DFT results

optB88-vdW run on MoPt4W (space group #123) finished: energy of formation = -0.32 eV/atom
PET-OMAD-S (machine-learned potential) run on Ga4N3P (space group #8) finished: bulk modulus = 138 GPa
BEEF-vdW run on AlInPd2 (space group #225) finished: density of states within about 0.2 eV of the Fermi level = 0.319 states/eV per atom, mean Fermi velocity = 10.75 10⁵ m/s, Drude plasma energy (mean over directions) = 8.016 eV, resistivity times mean free path, ρλ (mean over directions) = 8.563 10⁻¹⁶ Ω m²
r2SCAN run on KNaO4Zn3 (space group #8) finished: static permittivity = 9.7
PET-MAD-S 1.6 (machine-learned potential) run on KPd2P2 (space group I4/mmm) finished: energy of formation = -0.52 eV/atom
PET-OMAD-S (machine-learned potential) run on BiO5PbV (space group #2), uniaxially strained by -0.5% along [001] finished: volume = 15.6 Å³/atom
PET-OMat-S (machine-learned potential) run on Sc4C3 (space group I-43d) finished: volume = 13.5 Å³/atom
HSE06 run on 2H-CuAlO2 (space group P63/mmc) finished: calculated smallest direct gap = 3.979 eV
PBEsol run on gamma-trisilicon tetranitride, +3% equibiaxial strain in (111), other strain components zero finished: lowest optical phonon at the zone centre (negative if imaginary) = 288.3 cm⁻¹
PBEsol+U run on CdMg3Se3Te (space group R3m) finished: mean electron mass = 0.16 m_e
BEEF-vdW run on Lu4NbSi4V3 (space group #121) finished: density of states within about 0.4 eV of the Fermi level = 0.718 states/eV per atom, spin polarisation near the Fermi level = 5.31 %
BEEF-vdW run on LiZrRhPb (space group F-43m) finished: bulk modulus = 109 GPa
rVV10 run on Cl4NaOTa (space group #5) (remark: doubtful) finished: lowest optical phonon at the zone centre (negative if imaginary) = 18.26 cm⁻¹
HSE06 run on InPdPtSc (space group #216), -3.6% equibiaxial strain in (111), other strain components zero finished: calculated band gap = 0.00 eV
WC run on C3N6Sc2 (space group #12) finished: calculated band gap = 1.65 eV
PBEsol run on Al2GaSb3 (space group #157) finished: lowest optical phonon at the zone centre (negative if imaginary) = 41.57 cm⁻¹, mean lattice thermal conductivity at 300 K = 26.93 W/(m K), lattice thermal conductivity across the c axis at 300 K = 26.30 W/(m K), lattice thermal conductivity along the c axis at 300 K = 28.19 W/(m K), mean lattice thermal conductivity at 300 K with a single isotope of each element = 27.45 W/(m K)
r²SCAN+D3(BJ) run on BiGa3S2Te4 (space group #160) finished: volume = 26.1 Å³/atom
r²SCANh run on AcScTeO6 (space group P312), +1% uniaxial strain along [0001] finished: volume = 14.7 Å³/atom
HISS+SOC run on BrH3K4 (space group #47) finished: calculated band gap = 4.94 eV
N12 run on Cd2SSe (space group #122) finished: calculated band gap = 0.93 eV
PET-OMat-S (machine-learned potential) run on AlPd6Ta (space group #123) (remark: without LO-TO splitting) finished: top optical phonon = 217 cm-1
SevenNet-l3i5 (machine-learned potential) run on TlTaF6 (space group Fm-3m) finished: elastic constant C11 = 30.58 GPa, elastic constant C12 = 7.13 GPa, elastic constant C44 = 0.06 GPa
r2SCAN run on AuFe2Ir (space group #12) finished: density of states within about 0.4 eV of the Fermi level = 0.662 states/eV per atom, spin polarisation near the Fermi level = -51.96 %, highest zone-centre vibration of the computed cell = 239.3 cm⁻¹, largest spin moment on one atom = 3.276 μB
r2SCAN run on Ga2BiSbS8 (space group Cmmm) finished: density = 4.477 g/cm³, mean distance to the nearest neighbour = 2.454 Å, lattice constant a = 8.304 Å, lattice constant b = 8.714 Å, lattice constant c = 7.449 Å, mean distance from the S site to its 3 nearest neighbours = 2.527 Å